r²SCAN predicts that the (101̄0) surface plane of MgIn₅ (space group P6̄2m, No. 189) (10.1 Å film) has an electron work function of 4.1 eV.
GGA-PBEsol gives the (112̄0) surface plane of CoCu (space group R3̄m, No. 166) (7.4 Å film) an electron work function of 4.5 eV.
optB86b-vdW gives the (100) surface plane of TiMo (space group Cmmm, No. 65) (9.5 Å film) an electron work function of 3.9 eV.
r²SCAN gives the (001) surface plane of insizwaite (PtBi₂) (6.7 Å film) an electron work function of 4.3 eV.